Within r2SCAN, CmNi₂Pt₃ (space group P6/mmm) is found to have a unscreened plasma energy of free electrons of 4.65 eV, a least unscreened plasma energy over polarisations of 4.33 eV, a plasmonic quality −ε1/ε2 at 633 nm of 0.41, a sunlight absorbed by an opaque piece of 34 %, a daylight through a 10 nm film of 22 % and a width of hyperbolic range of 0.00 eV. Ca₄Ni₂Zn₃ (space group C2/m) was studied in r2SCAN, where its unscreened plasma energy of free electrons equals 3.43 eV, its least unscreened plasma energy over polarisations equals 2.85 eV, its lowest plasmon equals 10.62 eV, its plasmonic quality −ε1/ε2 at 633 nm equals 0.65, its sunlight absorbed by an opaque piece equals 36 % and its daylight through a 10 nm film equals 39 %. BaAuIn₂Si (space group I4mm) was studied in r2SCAN, where its unscreened plasma energy of free electrons equals 4.38 eV, its least unscreened plasma energy over polarisations equals 2.77 eV, its lowest plasmon equals 11.34 eV, its sunlight absorbed by an opaque piece equals 43 %, its daylight through a 10 nm film equals 18 % and its width of hyperbolic range equals 0.09 eV. BaMgAl₂Si (space group Imm2) was studied in r2SCAN, where its unscreened plasma energy of free electrons equals 2.51 eV, its least unscreened plasma energy over polarisations equals 1.96 eV, its lowest plasmon equals 11.99 eV, its sunlight absorbed by an opaque piece equals 47 %, its daylight through a 10 nm film equals 21 % and its width of hyperbolic range equals 0.00 eV.